First-principles data

| crystal | system | theory | remark | result |
|---|---|---|---|---|
| Ga2O3 in the amorphous phase | Ga atom (bonded to 5 O; 3.34 Å from the defect) at interstitial H (charge +1; as a hydroxyl; nearest metals Ga at 2.3 Å, Ga at 2.4 Å, Ga at 2.7 Å, Ga at 2.7 Å and Ga at 3.0 Å) | HSE06 on r2SCAN geometries | such values missed their lab check; a learned potential made the glass | gallium-71 quadrupolar coupling C_Q -6.5 MHz |
| amorphous In-Ga-Zn oxide (In:Ga:Zn = 3:2:1) | Ga atom (bonded to 4 O; to 5 O without the defect; 3.30 Å from the defect) at interstitial H (charge -1; as a hydroxyl; nearest metals Ga at 2.3 Å, Ga at 2.5 Å, In at 2.6 Å, In at 3.1 Å and In at 3.2 Å) | r2SCAN | such values missed their lab check; a learned potential made the glass; metals trap two of the electrons, and in HSE06 such forms are almost never as stable as charge +1; includes a lasting rearrangement of the glass | gallium-71 quadrupolar coupling C_Q -17.4 MHz; η_Q 0.28 |
| amorphous oxide with a metal composition of In:Ga:Zn = 1:4:1 | Ga atom (bonded to 4 O; 3.18 Å from the defect) at an O vacancy holding one H (charge +1; as H on metal; the missing O was bonded to 1 In and 3 Ga; nearest metals Ga at 1.9 Å, Ga at 2.1 Å, Ga at 2.5 Å, In at 2.5 Å and Ga at 3.2 Å) | HSE06 on r2SCAN geometries | such values missed their lab check; a learned potential made the glass | gallium-71 quadrupolar coupling C_Q 16.1 MHz |
| amorphous In-Ga-Zn oxide (In:Ga:Zn = 1:3:2) | Ga atom (bonded to 4 O at 1.83 to 1.91 Å), defect-free, quenched sample 6 | HSE06 on r2SCAN geometries | such values missed their lab check; a learned potential made the glass | gallium-71 quadrupolar coupling C_Q 21.0 MHz |